Within r2SCAN, In₄GaBP₆ (Cm) (remark: doubtful: the result may have an error that comes from the set-up or the analysis) is found to have a mean distance from the P site to its first shell of neighbours of 2.415 Å.
AlBP₂ (Cm) was studied in PBEsol, where its mean distance from the P site to its first shell of neighbours equals 1.894 Å.